## Cu2As in P4/nmm, (001) surface, 5.9 Å film
PBEsol+D3(BJ) results
electron work function: 5.01 eV

## TiNbSi4 in Amm2, (010) surface, 7.0 Å film
PBE results
electron work function: 4.53 eV

## orthorhombic W$_2$MoSi$_6$ (tungsten molybdenum silicide) in C222, (001) surface plane, 19.8-Å-thick slab
PBEsol results
electron work function: 4.35 eV

## monoclinic VMoNi$_4$ intermetallic in C2/m, (110) surface plane, 7.4-Å-thick slab
r²SCAN results
electron work function: 4.56 eV

## trigonal LiNiOS (11$\bar{2}$0) in P3m1, 4.5-Å-thick slab
PBEsol results
electron work function: 5.09 eV

## WC-type molybdenum phosphide (11$\bar{2}$0), 4.9-Å-thick slab
r2SCAN+SOC results
electron work function: 4.84 eV

## orthorhombic WMoN$_2$ (tungsten molybdenum nitride) in Imm2, (100) surface plane, 7.2-Å-thick slab
optB88-vdW results
electron work function: 4.80 eV

## Ru (ruthenium), (0001)-oriented slab, thickness ≈ 11 Å, Pt substituted for the outermost Ru
PBE results
electron work function: 5.38 eV

## 3R graphite (carbon), two-dimensional (2D) nanosheet, 3-layer stack
r2SCAN+rVV10 results
electron work function: 4.33 eV
measured: C (graphene): work function = 4.56 eV (monolayer, one layer, transferred onto Al2O3/Al foil, KPFM)

## orthorhombic NbPt$_2$ intermetallic in Immm, (001) surface plane, 8.5-Å-thick slab
RPBE results
electron work function: 5.04 eV

## orthorhombic TaNbP$_2$ (tantalum niobium phosphide) in Imm2, (100) surface plane, 6.6-Å-thick slab
PBE results
electron work function: 4.41 eV

## trigonal Hf$_2$ZrC$_3$ (hafnium zirconium carbide) in P$\bar{3}$m1, (10$\bar{1}$0) surface plane, 11.3-Å-thick slab
PBEsol results
electron work function: 3.87 eV